AlN(0001) terminated by NH$_2$ on 75 % and NH$_3$ on 25 % of the top-layer Al atoms, one impact of a neutral 25 eV Ar atom, incident along the normal, aimed at a point 0.1 Å from the highest Al atom, on a line that passes 0.75 Å from H 0.6 Å above the top and 0.90 Å from H 0.5 Å above the top, slab at 0 K, at the moment of the greatest force on the projectile | r2SCAN+rVV10 on r2SCAN geometries (remark: not checked against measurements; one trajectory, not a mean) | E$_{pot}$ − E$_{pot}$(slab at rest, projectile at ∞) 8.32 eV
amorphous phase of InGaZnO$_4$ (270 K/ps quench), O atom (neighbours Zn at 2.03 Å (which has 5 O), In at 2.09 Å (4 O), Zn at 2.20 Å (5 O), In at 2.21 Å (6 O); 3.37 Å from the defect) at an O vacancy holding one H (charge 0; as H on metal; the missing O was bonded to 1 In, 1 Ga and 2 Zn; nearest metals Ga at 1.8 Å, Zn at 1.9 Å, Zn at 2.2 Å, In at 2.4 Å and Zn at 3.4 Å) | LAK on r2SCAN geometries (remark: not checked against measurements; a learned potential made the glass; it may ionize in a larger cell; this form is never the stable one in HSE06) | A$_{iso}$(¹⁷O) -36.0 MHz | principal ¹⁷O HFCC (smallest in magnitude) -27.3 MHz | principal value of A(¹⁷O) with the second-largest magnitude -27.5 MHz | largest-magnitude principal component of the oxygen-17 hyperfine interaction -53.4 MHz
thermal ALD of ScSi on Sc/Si-terminated ScSi(010) (axes c < a < b) from ScCp2Cl, then Si2Cl6, then H2, doses: 10 Pa for 2 s then 100 Pa for 10 s then 100 Pa for 10 s, with 5 s purges | a mean-field microkinetic model on r2SCAN+rVV10//rev-vdW-DF2 (worse than guessing on published processes) (remark: this model missed its lab check; the model has no silicide that is richer in Si; the model has no sink for the precursor's carbon, so any that stays limits growth; some by-products' volatility is assumed; saturation is unsure, as dense layers rebuild the surface; no growth of ScSi, with solid ScCl3 favoured; that may be false, as this functional puts deposition too far uphill) | net growth per cycle (GPC) of Sc at 100 °C 0.00 atoms/nm²
amorphous InGaO_x (In/Ga = 1/5), In atom (bonded to 6 O; 3.67 Å from the defect) at an O vacancy holding two H (charge 0; as two H on metals; the missing O was bonded to 3 Ga; nearest metals Ga at 2.0 Å, Ga at 2.1 Å, Ga at 2.5 Å, Ga at 3.4 Å and In at 3.5 Å) | HSE06 on r2SCAN geometries (remark: such values missed their lab check, which had only other elements; a learned potential made the glass) | C_Q(¹¹⁵In) -273 MHz